First-principles data

Crystal & Symmetry & measured & Functional & Remark & Result \\
\hline
Sn$_{3}$ZrSSe$_{7}$ & Cm & - & mBEEF & doubtful: it includes the strain energy of another functional's geometry & E$_{f}$ -0.59 eV atom⁻¹ \\
Si & C2/m & Si (diamond structure, Fd-3m): band gap = 1.12 eV & r2SCANh & - & calculated E$_{g}$ 1.27 eV \\
Li$_{6}$PO$_{5}$Cl & F$\bar{4}$3m & - & DFT-HSE06 & - & mean atomic volume 10.6 Å3/atom \\
Sc$_{3}$Fe$_{2}$Cu$_{6}$Ni & R$\bar{3}$m & - & DFT-PBEsol & - & density of electronic states g(E) within roughly 0.4 eV on either side of the Fermi level 0.793 states/eV per atom; spin polarization near the Fermi level -21.87 %; largest atomic spin magnetic moment 2.232 μB \\
IrNiZn6 & Pmm2 & - & DFT-r2SCAN & - & Debye temperature derived from elastic moduli 316.2 K \\
Fr3RbAg4 & Pmmm & - & PET-MAD-S 1.6 (machine-learned potential) & - & E$_{f}$ 0.18 eV atom⁻¹ \\
LiPt4PdSb & P4/mmm & - & PET-MAD-S 1.6 (machine-learned potential) & without LO-TO splitting & highest Γ-point phonon frequency 373 cm^-1 \\
Pb$_{3}$SiO & Pm$\bar{3}$m & - & MACE-MPA-0 (machine-learned potential) & - & E$_{f}$ -0.12 eV atom⁻¹ \\